Calculated properties

When SrCaZn$_{2}$O$_{4}$ (space group P2$_{1}$/c) (temperature: 300) is calculated with r2SCAN, the lattice thermal conductivity along the most conductive direction at room temperature (BTE, r2SCAN) is 3.30 W/m-K, the isotropic average of the lattice thermal conductivity tensor at room temperature without isotopic disorder (phonon Boltzmann equation, r2SCAN meta-GGA) is 2.70 W/m-K, the τ$_{4ph}$⁻¹/τ$_{tot}$⁻¹ for heat-carrying modes (r2SCAN-BTE, T = 300 K) is 7.3 %, the phonon mean-free-path at a normalised accumulated thermal conductivity of 0.5 at room temperature (Peierls–Boltzmann equation, r²SCAN) is 14.2 nm, the r2SCAN phonon thermal conductivity in the a direction at room temperature from Boltzmann transport theory is 3.28 W/m-K and the BTE-calculated b-direction phonon thermal conductivity κ$_{ph}$ at room temperature in r2SCAN is 2.25 W/m-K.
We ran r2SCAN on LaYO$_{2}$Te (space group I4mm) (temperature: 300, grain: 20) and found that its lattice thermal conductivity along the most conductive direction at room temperature (BTE, r2SCAN) is 6.60 W/m-K, its isotropic average of the lattice thermal conductivity tensor at room temperature without isotopic disorder (phonon Boltzmann equation, r2SCAN meta-GGA) is 5.26 W/m-K, its τ$_{4ph}$⁻¹/τ$_{tot}$⁻¹ for heat-carrying modes (r2SCAN-BTE, T = 300 K) is 10.2 %, its phonon mean-free-path at a normalised accumulated thermal conductivity of 0.5 at room temperature (Peierls–Boltzmann equation, r²SCAN) is 9.5 nm, its r2SCAN phonon thermal conductivity in the a direction at room temperature from Boltzmann transport theory is 6.60 W/m-K and its BTE-calculated b-direction phonon thermal conductivity κ$_{ph}$ at room temperature in r2SCAN is 6.60 W/m-K.